Computed values

With DFT (PBE), we obtain for L12 HfAl3 (Pm-3m) a volume of 17 Å³/atom.

With DFT (PBEsol), we obtain for RuRhCo2 (P3m1) (+1.5% biaxial strain in the (0001) plane) a density of states within about 0.2 eV of the Fermi level of 1.065 states/eV per atom, a mean Fermi velocity of 3.585 10⁵ m/s, a spin polarisation near the Fermi level of -9.68 %, a largest spin moment on one atom of 1.682 μB, an energy relative to the unstrained cell of 8.629 meV/atom and a mean in-plane stress, positive in tension of 7.441 GPa.

Calculations on KYTi2O6 (Amm2) with DFT-LDA yield a hole mass (harmonic mean over directions) of 1.282 m_e.

Calculations on CdHgSSe (P3m1) (-0.8% uniaxial strain along [0001]) with MACE-MPA-0 (machine-learned potential) yield a volume of 29 Å³/atom.

Calculations on ZrMoN2 (P-3m1) with DFT (PBE) yield a volume of 11 Å³/atom.

Calculations on Ba2LaNbO6 (Fm-3m) (on the lattice of Ba2LuNbO6) with PBE0@PBE yield a calculated smallest direct gap of 5.642 eV.

With DFT (PBEsol), we obtain for InAlSb2 (R3m) a volume of 32 Å³/atom.

With PBE+U, we obtain for Sr3RhCrO6 (R-3c) a volume of 14 Å³/atom.

Calculations on PbTiO3 (Amm2) (on the lattice of PbZrO3) with CHGNet 0.3.0 (machine-learned potential) (remark: without LO-TO splitting) yield a top optical phonon of 604 cm-1. Experiment gives unstrained PbTiO3 (tetragonal, P4mm) a highest zone-centre phonon of 794 cm⁻¹ (single crystal, A1(LO3) mode, Raman).

Calculations on Cs2SiCl2F4 (I4/mmm) (+0.5% biaxial strain in the (110) plane) with r2SCAN meta-GGA yield a hole mass (harmonic mean over directions) of 2.202 m_e, an energy relative to the unstrained cell of -0.078 meV/atom and a mean in-plane stress, positive in tension of 0.101 GPa.

Calculations on Rb2CdHfSe4 (P-6m2) with PET-OMat-S (machine-learned potential) yield an elastic constant C11 of 36.58 GPa, an elastic constant C12 of 36.82 GPa, an elastic constant C13 of 7.09 GPa, an elastic constant C33 of 14.77 GPa and an elastic constant C44 of 6.68 GPa.

With HSE06 hybrid DFT, we obtain for Ca2TiSnO6 (R3m) (on the lattice of Pb2TiSnO6) a calculated band gap of 4.2 eV.

With WC, we obtain for Zr2PtNi (P4/mmm) an energy of formation of -0.7 eV/atom.

Calculations on Pb2ZrTiO6 (P4mm) (-1% biaxial strain in the (001) plane) with PET-OMat-S (machine-learned potential) yield a volume of 14 Å³/atom.

With DFT-LDA, we obtain for an atomically thin sheet of Ge2PBr (+2.4% uniaxial strain along a shortest lattice vector) an electron affinity of 4.9 eV.

Calculations on SnVGe2 (P-4m2) with HSE03 yield a net moment of 0.2 μB/atom.